Relaxed structures from a DFT study of HCOO adsorbed on Ru(10-15) precovered with 8.9 CO per nm²

They can include metastable forms and reference structures, such as a clean host or a free molecule. Learned potentials proposed many of the starting structures, and made any amorphous part.

A slab (C13HO14Ru80), relaxed in rev-vdW-DF2 with the first 40 atoms held:
108
Lattice="12.5651 0 0 -1.1695 10.7792 0 0 0 22.5" pbc="T T F"
Ru 6.883 0.747 6
Ru 6.591 3.442 6
Ru 6.299 6.136 6
Ru 6.006 8.831 6
Ru 0.308 0.034 6.134
Ru 0.016 2.728 6.134
Ru -0.276 5.423 6.134
Ru -0.569 8.118 6.134
Ru 4.544 1.856 6.804
Ru 4.252 4.551 6.804
Ru 3.96 7.246 6.804
Ru 3.667 9.941 6.804
Ru 10.535 1.143 6.937
Ru 10.242 3.838 6.937
Ru 9.95 6.533 6.937
Ru 9.657 9.227 6.937
Ru 2.498 0.271 7.607
Ru 2.205 2.966 7.607
Ru 1.913 5.661 7.607
Ru 1.621 8.355 7.607
Ru 8.196 2.252 7.741
Ru 7.903 4.947 7.741
Ru 7.611 7.642 7.741
Ru 7.318 10.337 7.741
Ru 0.159 1.381 8.411
Ru -0.134 4.075 8.411
Ru -0.426 6.77 8.411
Ru -0.718 9.465 8.411
Ru 6.149 0.667 8.544
Ru 5.857 3.362 8.544
Ru 5.564 6.057 8.544
Ru 5.272 8.752 8.544
Ru 10.385 2.49 9.214
Ru 10.092 5.185 9.214
Ru 9.8 7.88 9.214
Ru 9.508 10.574 9.214
Ru 3.81 1.777 9.348
Ru 3.518 4.471 9.348
Ru 3.225 7.166 9.348
Ru 2.933 9.861 9.348
Ru 8.341 0.905 9.987
Ru 8.043 3.599 10.001
Ru 7.758 6.296 9.988
Ru 7.455 8.988 9.999
Ru 1.755 0.193 10.128
Ru 1.17 5.575 10.13
Ru 0.885 8.278 10.114
Ru 1.474 2.889 10.152
Ru 6 2.022 10.765
Ru 5.715 4.702 10.763
Ru 5.411 7.413 10.769
Ru 5.122 10.088 10.767
Ru 11.975 1.287 10.923
Ru 11.666 4.001 10.908
Ru 11.381 6.697 10.919
Ru 11.077 9.374 10.89
Ru 3.921 0.43 11.572
Ru 3.644 3.119 11.615
Ru 3.341 5.82 11.571
Ru 3.053 8.508 11.639
Ru 9.632 2.407 11.695
Ru 9.342 5.099 11.698
Ru 9.047 7.8 11.693
Ru 8.755 10.493 11.688
Ru 1.608 1.563 12.366
Ru 1.255 4.21 12.377
Ru 1.036 6.922 12.415
Ru 0.679 9.622 12.424
Ru 7.622 0.825 12.54
Ru 7.313 3.519 12.459
Ru 7.041 6.221 12.539
Ru 6.724 8.91 12.462
Ru 11.784 2.656 13.17
Ru 11.502 5.323 13.196
Ru 11.198 8.02 13.207
Ru 10.904 10.743 13.2
Ru 5.29 1.964 13.31
Ru 5.007 4.599 13.305
Ru 4.706 7.35 13.333
Ru 4.407 9.989 13.325
C 8.239 0.898 14.344
C 1.481 6.905 14.277
C 0.834 9.802 14.326
O 2.236 1.851 14.365
O 1.872 4.08 14.397
C 7.63 6.273 14.354
C 9.986 9.269 14.354
C 10.699 3.898 14.456
C 5.117 0.549 14.804
C 11.814 1.201 14.76
C 5.772 3.352 14.763
C 4.613 5.939 14.82
C 11.037 6.706 14.751
C 5.092 8.739 14.815
C 2.209 2.983 14.934
O 9.204 9.194 15.224
O 8.567 0.943 15.447
O 9.958 3.789 15.356
O 1.68 6.915 15.411
O 7.929 6.295 15.464
O 0.959 9.88 15.47
O 4.787 0.552 15.928
O 11.796 1.297 15.925
O 6.216 3.39 15.85
O 10.906 6.645 15.91
O 5.491 8.784 15.918
H 2.515 3.017 15.996
O 4.356 5.87 15.961

A slab (C13HO14Ru80), relaxed in rev-vdW-DF2 with the first 40 atoms held:
108
Lattice="12.5651 0 0 -1.1695 10.7792 0 0 0 22.5" pbc="T T F"
Ru 6.883 0.747 6
Ru 6.591 3.442 6
Ru 6.299 6.136 6
Ru 6.006 8.831 6
Ru 0.308 0.034 6.134
Ru 0.016 2.728 6.134
Ru -0.276 5.423 6.134
Ru -0.569 8.118 6.134
Ru 4.544 1.856 6.804
Ru 4.252 4.551 6.804
Ru 3.96 7.246 6.804
Ru 3.667 9.941 6.804
Ru 10.535 1.143 6.937
Ru 10.242 3.838 6.937
Ru 9.95 6.533 6.937
Ru 9.657 9.227 6.937
Ru 2.498 0.271 7.607
Ru 2.205 2.966 7.607
Ru 1.913 5.661 7.607
Ru 1.621 8.355 7.607
Ru 8.196 2.252 7.741
Ru 7.903 4.947 7.741
Ru 7.611 7.642 7.741
Ru 7.318 10.337 7.741
Ru 0.159 1.381 8.411
Ru -0.134 4.075 8.411
Ru -0.426 6.77 8.411
Ru -0.718 9.465 8.411
Ru 6.149 0.667 8.544
Ru 5.857 3.362 8.544
Ru 5.564 6.057 8.544
Ru 5.272 8.752 8.544
Ru 10.385 2.49 9.214
Ru 10.092 5.185 9.214
Ru 9.8 7.88 9.214
Ru 9.508 10.574 9.214
Ru 3.81 1.777 9.348
Ru 3.518 4.471 9.348
Ru 3.225 7.166 9.348
Ru 2.933 9.861 9.348
Ru 8.343 0.905 9.987
Ru 8.044 3.599 10.001
Ru 7.76 6.296 9.988
Ru 7.456 8.988 10
Ru 1.756 0.193 10.128
Ru 1.171 5.574 10.13
Ru 0.885 8.278 10.114
Ru 1.475 2.889 10.152
Ru 6.001 2.021 10.766
Ru 5.716 4.702 10.764
Ru 5.413 7.413 10.77
Ru 5.123 10.089 10.767
Ru 11.976 1.287 10.923
Ru 11.668 4.001 10.908
Ru 11.381 6.697 10.919
Ru 11.079 9.374 10.889
Ru 3.923 0.43 11.571
Ru 3.645 3.119 11.613
Ru 3.343 5.82 11.57
Ru 3.055 8.507 11.638
Ru 9.636 2.407 11.696
Ru 9.345 5.099 11.699
Ru 9.051 7.8 11.694
Ru 8.758 10.493 11.688
Ru 1.611 1.562 12.365
Ru 1.26 4.209 12.376
Ru 1.04 6.921 12.414
Ru 0.683 9.622 12.422
Ru 7.63 0.826 12.538
Ru 7.313 3.518 12.46
Ru 7.049 6.221 12.537
Ru 6.725 8.91 12.462
Ru 11.79 2.657 13.171
Ru 11.509 5.321 13.196
Ru 11.205 8.022 13.208
Ru 10.911 10.74 13.2
Ru 5.294 1.964 13.309
Ru 5.013 4.601 13.304
Ru 4.714 7.35 13.331
Ru 4.414 9.99 13.323
C 8.28 0.9 14.331
C 7.676 6.281 14.339
C 1.517 6.899 14.268
C 0.881 9.798 14.32
O 2.26 1.849 14.36
O 1.884 4.076 14.395
C 10.023 9.276 14.384
C 10.732 3.902 14.478
C 5.821 3.357 14.743
C 5.167 0.553 14.812
C 11.859 1.208 14.761
C 4.665 5.945 14.826
C 11.085 6.716 14.758
C 5.143 8.745 14.797
C 2.23 2.981 14.929
O 9.263 9.201 15.273
O 8.629 0.945 15.427
O 10.012 3.795 15.395
O 7.998 6.308 15.443
O 1.736 6.904 15.398
O 1.025 9.876 15.461
O 6.295 3.399 15.818
O 4.868 0.561 15.945
O 11.875 1.307 15.926
O 10.989 6.653 15.921
O 5.572 8.793 15.889
H 2.541 3.015 15.99
O 4.44 5.881 15.974

A slab (C13HO14Ru80), relaxed in rev-vdW-DF2 with the first 40 atoms held:
108
Lattice="12.5651 0 0 -1.1695 10.7792 0 0 0 22.5" pbc="T T F"
Ru 6.883 0.747 6
Ru 6.591 3.442 6
Ru 6.299 6.136 6
Ru 6.006 8.831 6
Ru 0.308 0.034 6.134
Ru 0.016 2.728 6.134
Ru -0.276 5.423 6.134
Ru -0.569 8.118 6.134
Ru 4.544 1.856 6.804
Ru 4.252 4.551 6.804
Ru 3.96 7.246 6.804
Ru 3.667 9.941 6.804
Ru 10.535 1.143 6.937
Ru 10.242 3.838 6.937
Ru 9.95 6.533 6.937
Ru 9.657 9.227 6.937
Ru 2.498 0.271 7.607
Ru 2.205 2.966 7.607
Ru 1.913 5.661 7.607
Ru 1.621 8.355 7.607
Ru 8.196 2.252 7.741
Ru 7.903 4.947 7.741
Ru 7.611 7.642 7.741
Ru 7.318 10.337 7.741
Ru 0.159 1.381 8.411
Ru -0.134 4.075 8.411
Ru -0.426 6.77 8.411
Ru -0.718 9.465 8.411
Ru 6.149 0.667 8.544
Ru 5.857 3.362 8.544
Ru 5.564 6.057 8.544
Ru 5.272 8.752 8.544
Ru 10.385 2.49 9.214
Ru 10.092 5.185 9.214
Ru 9.8 7.88 9.214
Ru 9.508 10.574 9.214
Ru 3.81 1.777 9.348
Ru 3.518 4.471 9.348
Ru 3.225 7.166 9.348
Ru 2.933 9.861 9.348
Ru 8.335 0.911 9.991
Ru 8.051 3.604 10.006
Ru 7.753 6.29 9.987
Ru 7.445 8.99 9.986
Ru 1.755 0.193 10.107
Ru 1.467 2.892 10.129
Ru 1.173 5.583 10.137
Ru 0.895 8.271 10.135
Ru 5.991 2.027 10.765
Ru 5.703 4.7 10.764
Ru 5.409 7.408 10.786
Ru 5.115 10.098 10.785
Ru 11.975 1.294 10.913
Ru 11.674 3.991 10.948
Ru 11.391 6.705 10.949
Ru 11.113 9.386 10.895
Ru 3.92 0.42 11.575
Ru 3.635 3.128 11.633
Ru 3.335 5.821 11.569
Ru 3.059 8.513 11.647
Ru 9.619 2.409 11.713
Ru 9.335 5.115 11.711
Ru 9.05 7.785 11.669
Ru 8.764 10.512 11.666
Ru 1.274 4.231 12.324
Ru 1.608 1.565 12.435
Ru 0.997 6.904 12.374
Ru 0.685 9.635 12.414
Ru 7.588 0.849 12.533
Ru 7.303 3.517 12.46
Ru 7.01 6.189 12.531
Ru 6.741 8.913 12.506
Ru 11.812 2.674 13.148
Ru 11.592 5.357 13.155
Ru 11.113 8.043 13.206
Ru 10.843 10.736 13.198
Ru 5.268 1.965 13.323
Ru 4.973 4.596 13.325
Ru 4.684 7.354 13.336
Ru 4.393 9.992 13.338
C 9.279 9.214 13.366
O 8.286 9.087 14.138
C 1.92 2.113 14.235
C 7.637 6.172 14.336
C 0.895 9.67 14.316
C 8.161 0.946 14.352
O 1.595 6.82 14.396
C 10.648 3.436 14.465
C 5.063 0.547 14.809
C 5.648 3.351 14.816
C 4.455 5.915 14.795
C 5.102 8.737 14.817
C 11.782 0.534 14.997
O -0.068 5.442 15.058
C 10.929 7.743 15.074
O 2.11 2.413 15.339
O 9.939 3.699 15.348
C 0.987 6.116 15.257
O 7.985 6.164 15.433
O 8.477 0.996 15.457
O 1.05 9.688 15.46
O 4.717 0.53 15.929
O 6.038 3.382 15.922
O 4.091 5.889 15.911
O 5.508 8.774 15.917
O 11.645 0.744 16.126
O 10.748 7.654 16.209
H 1.42 6.086 16.272

A slab (C13HO14Ru80), relaxed in rev-vdW-DF2 with the first 40 atoms held:
108
Lattice="12.5651 0 0 -1.1695 10.7792 0 0 0 22.5" pbc="T T F"
Ru 6.883 0.747 6
Ru 6.591 3.442 6
Ru 6.299 6.136 6
Ru 6.006 8.831 6
Ru 0.308 0.034 6.134
Ru 0.016 2.728 6.134
Ru -0.276 5.423 6.134
Ru -0.569 8.118 6.134
Ru 4.544 1.856 6.804
Ru 4.252 4.551 6.804
Ru 3.96 7.246 6.804
Ru 3.667 9.941 6.804
Ru 10.535 1.143 6.937
Ru 10.242 3.838 6.937
Ru 9.95 6.533 6.937
Ru 9.657 9.227 6.937
Ru 2.498 0.271 7.607
Ru 2.205 2.966 7.607
Ru 1.913 5.661 7.607
Ru 1.621 8.355 7.607
Ru 8.196 2.252 7.741
Ru 7.903 4.947 7.741
Ru 7.611 7.642 7.741
Ru 7.318 10.337 7.741
Ru 0.159 1.381 8.411
Ru -0.134 4.075 8.411
Ru -0.426 6.77 8.411
Ru -0.718 9.465 8.411
Ru 6.149 0.667 8.544
Ru 5.857 3.362 8.544
Ru 5.564 6.057 8.544
Ru 5.272 8.752 8.544
Ru 10.385 2.49 9.214
Ru 10.092 5.185 9.214
Ru 9.8 7.88 9.214
Ru 9.508 10.574 9.214
Ru 3.81 1.777 9.348
Ru 3.518 4.471 9.348
Ru 3.225 7.166 9.348
Ru 2.933 9.861 9.348
Ru 8.341 0.903 9.993
Ru 8.044 3.597 10.001
Ru 7.76 6.294 10.009
Ru 7.465 8.994 10.009
Ru 1.754 0.198 10.121
Ru 1.468 2.883 10.129
Ru 1.169 5.578 10.111
Ru 0.881 8.276 10.112
Ru 5.999 2.014 10.764
Ru 5.713 4.712 10.779
Ru 5.417 7.401 10.784
Ru 5.122 10.095 10.774
Ru 11.972 1.3 10.915
Ru 11.656 4.002 10.896
Ru 11.383 6.686 10.914
Ru 11.086 9.371 10.901
Ru 3.915 0.424 11.578
Ru 3.625 3.111 11.624
Ru 3.329 5.827 11.576
Ru 3.047 8.512 11.611
Ru 9.636 2.403 11.695
Ru 9.339 5.1 11.695
Ru 9.068 7.803 11.676
Ru 8.766 10.496 11.693
Ru 1.605 1.531 12.329
Ru 1.282 4.203 12.432
Ru 1.024 6.928 12.415
Ru 0.704 9.646 12.429
Ru 7.616 0.827 12.538
Ru 7.299 3.518 12.465
Ru 6.997 6.214 12.486
Ru 6.714 8.877 12.499
Ru 11.824 2.641 13.171
Ru 11.502 5.334 13.196
Ru 11.216 8.031 13.226
Ru 10.951 10.751 13.205
Ru 5.279 1.967 13.29
Ru 4.992 4.6 13.287
Ru 4.633 7.332 13.337
Ru 4.365 10.01 13.345
C 8.285 0.858 14.329
C 1.717 3.866 14.263
C 1.442 6.967 14.28
C 0.976 9.988 14.292
C 10.612 3.872 14.365
O 7.638 6.441 14.465
O 7.441 8.694 14.457
C 5.921 3.401 14.676
C 10.894 6.637 14.71
C 10.46 9.339 14.656
C 5.169 0.598 14.825
C 11.911 1.3 14.761
C 4.654 5.935 14.83
C 4.624 8.69 14.896
C 7.703 7.583 15.011
O 9.842 3.745 15.237
O 8.652 0.874 15.419
O 1.98 3.676 15.372
O 1.641 6.993 15.416
O 1.122 10.163 15.424
O 6.453 3.433 15.722
O 10.034 9.331 15.745
O 10.615 6.547 15.843
O 11.938 1.381 15.928
O 4.903 0.676 15.963
O 4.452 5.81 15.977
H 8.025 7.616 16.065
O 4.713 8.698 16.064

A slab (C12O12Ru80), relaxed in rev-vdW-DF2 with the first 40 atoms held:
104
Lattice="12.5651 0 0 -1.1695 10.7792 0 0 0 22.5" pbc="T T F"
Ru 6.883 0.747 6
Ru 6.591 3.442 6
Ru 6.299 6.136 6
Ru 6.006 8.831 6
Ru 0.308 0.034 6.134
Ru 0.016 2.728 6.134
Ru -0.276 5.423 6.134
Ru -0.569 8.118 6.134
Ru 4.544 1.856 6.804
Ru 4.252 4.551 6.804
Ru 3.96 7.246 6.804
Ru 3.667 9.941 6.804
Ru 10.535 1.143 6.937
Ru 10.242 3.838 6.937
Ru 9.95 6.533 6.937
Ru 9.657 9.227 6.937
Ru 2.498 0.271 7.607
Ru 2.205 2.966 7.607
Ru 1.913 5.661 7.607
Ru 1.621 8.355 7.607
Ru 8.196 2.252 7.741
Ru 7.903 4.947 7.741
Ru 7.611 7.642 7.741
Ru 7.318 10.337 7.741
Ru 0.159 1.381 8.411
Ru -0.134 4.075 8.411
Ru -0.426 6.77 8.411
Ru -0.718 9.465 8.411
Ru 6.149 0.667 8.544
Ru 5.857 3.362 8.544
Ru 5.564 6.057 8.544
Ru 5.272 8.752 8.544
Ru 10.385 2.49 9.214
Ru 10.092 5.185 9.214
Ru 9.8 7.88 9.214
Ru 9.508 10.574 9.214
Ru 3.81 1.777 9.348
Ru 3.518 4.471 9.348
Ru 3.225 7.166 9.348
Ru 2.933 9.861 9.348
Ru 8.345 0.905 9.993
Ru 8.046 3.6 10.009
Ru 7.761 6.297 9.993
Ru 7.457 8.988 10.002
Ru 1.754 0.195 10.114
Ru 1.471 2.887 10.142
Ru 1.17 5.571 10.115
Ru 0.887 8.276 10.116
Ru 5.997 2.021 10.77
Ru 5.712 4.702 10.768
Ru 5.411 7.41 10.771
Ru 5.12 10.091 10.769
Ru 11.974 1.291 10.934
Ru 11.669 3.999 10.923
Ru 11.384 6.698 10.921
Ru 11.083 9.373 10.89
Ru 3.915 0.425 11.573
Ru 3.62 3.117 11.629
Ru 3.336 5.818 11.572
Ru 3.057 8.509 11.638
Ru 9.628 2.404 11.7
Ru 9.343 5.1 11.703
Ru 9.054 7.799 11.69
Ru 8.758 10.494 11.688
Ru 1.618 1.562 12.331
Ru 1.271 4.206 12.343
Ru 1.057 6.907 12.427
Ru 0.698 9.632 12.424
Ru 7.623 0.83 12.54
Ru 7.301 3.518 12.466
Ru 7.041 6.214 12.539
Ru 6.716 8.91 12.466
Ru 11.901 2.671 13.169
Ru 11.568 5.299 13.178
Ru 11.202 8.014 13.214
Ru 10.944 10.758 13.196
Ru 5.26 1.962 13.309
Ru 4.982 4.601 13.308
Ru 4.711 7.353 13.327
Ru 4.412 9.99 13.32
C 8.272 0.917 14.333
C 7.675 6.267 14.339
C 1.503 6.807 14.279
C 0.908 9.848 14.313
C 10.013 9.274 14.354
C 10.788 3.915 14.465
C 5.801 3.35 14.742
C 5.157 0.569 14.814
C 11.919 1.167 14.776
C 4.674 5.943 14.834
C 11.082 6.799 14.773
C 5.176 8.751 14.783
O 9.238 9.224 15.232
O 8.623 0.97 15.428
O 10.062 3.779 15.372
O 8.002 6.289 15.442
O 1.712 6.769 15.414
O 1.058 9.951 15.453
O 6.286 3.395 15.81
O 11.892 1.3 15.936
O 10.979 6.638 15.923
O 5.624 8.802 15.866
O 4.881 0.544 15.952
O 4.476 5.909 15.988
